DFT results

When atomic H on Ru (0001) pre-dosed with Me-amd at 1.9 nm⁻² (1.59 nm² cell, Me-amd: N,N'-dimethylacetamidinate) is calculated with optB88-vdW//rev-vdW-DF2 (remark: the same calculation in rev-vdW-DF2 missed its lab check on clean surfaces), the ΔE<sub>f</sub> (vs. H<sub>2</sub>(g)) is -0.58 eV.

We ran rev-vdW-DF2 on an AbA–BcB–CaC–BcB–CaC–BcB-stacked 6-layer WSe<sub>2</sub> slab (site order: bottom to top, uppercase = anion) (remark: not checked against measurements) and found that its lattice parameter fixed to that of the isolated monolayer is 3.299 Å, its Δφ (electrostatic potential in vacuum, above minus below) is -53.6 mV and its vertical electric polarisation P_2D (upwards taken as positive) is -0.475 pC/m.

When Pd<sub>2</sub>In in Pnma is calculated with RPBE + Boltzmann transport (remark: the same calculation in r2SCAN missed its lab check), the a-axis electron mean free path at 295 K, ρλ/ρ<sub>ph</sub> is 8.57 nm, the electron mean free path λ along b at 295 K, from the ρλ product and the phonon-limited resistivity is 9.98 nm, the electron mean free path in the c direction at 295 K, as the ρλ product over the electron-phonon resistivity is 12.6 nm, the a-axis electron mean free path at 295 K (current-weighted average) is 10.2 nm, the current-weighted average electronic mean free path in the b direction at 295 K is 11.4 nm and the current-weighted electron mean free path along the c axis at 295 K is 14.5 nm.

We ran TASK on r2SCAN geometries on Pb-doped 3C-SiC (F-43m) with 6.25% of the C sites substituted (3.0×10²¹ cm⁻³) (neutral dopants in a periodic supercell, undoped r2SCAN lattice parameters, without SOC) (remark: not checked against measurements; the doped cell is a semimetal; the valence band edge is ill-defined) and found that its calculated centre of gravity of the lowest impurity band in the gap above the valence-band edge is 0.66 eV, its calculated E<sub>min</sub>(IB) − E<sub>VBM</sub> for the lowest in-gap impurity band is 0.42 eV, its calculated E<sub>IB</sub>,top − E<sub>VBM</sub> for the lowest in-gap impurity band is 1.21 eV, its occupation of the lowest impurity band in the band gap is 100 %, its Pb character of the lowest in-gap impurity band is 34 % and its Pb-neighbor share of the lowest in-gap impurity band is 23 %.

We ran ωB97M-V/C-PCM//B3LYP-D4 on breaking of the Si–O bond (Si(OH)<sub>2</sub>-O in ring Si(OH)<sub>2</sub>O(SiH<sub>2</sub>O)<sub>3</sub>, cluster model of SiO<sub>2</sub>) by the H<sub>2</sub>F<sub>3</sub>⁻ anion in aqueous solution (extra explicit waters: 3, etchant: 1 M, mechanism: associative) (remark: this method missed its lab check; the change with temperature is unreliable) and found that its log10 of the per-bond transition state theory rate in s⁻¹ at 80 °C in 1 M etchant is 3.7.

When WO(OH)F3 + H2O → WO(OH)2F2 + HF (gas-phase protonolysis) is calculated with ωB97M-V//ωB97X-D3(BJ) (remark: this method missed its lab check on activation energies; the saddle lies below the separated products), the enthalpy of activation at 298 K (singlet pathway, from separated reactants) is 0.2 kJ/mol.

When the complex formed by an interstitial H atom and an Al vacancy in theta-alumina (0 charge state, total spin 1, Al site with 4 bonds to O averaging 1.77 Å, approximate point group C1) is calculated with DFT-HSE06, the total spin-up minus spin-down population of the Al atoms is -0.03 electrons, the total spin-up minus spin-down population of the H atoms is 0.00 electrons and the total spin-up minus spin-down population of the O atoms is 2.03 electrons.

We ran optB86b-vdW on r2SCAN geometries on diffusion of interstitial Rh in HfB<sub>2</sub> (hafnium diboride) in P6/mmm (remark: not checked against measurements) and found that its migration energy in the (001) plane is 2.93 eV, its upper bound on the migration barrier for three-dimensional diffusion is 3.55 eV, its energy of the true interstitial relative to the lowest-energy configuration, in which it occupies a host site is 2.61 eV and its direct interstitial hopping barrier (no intermediate substitutional configuration) is 0.32 eV.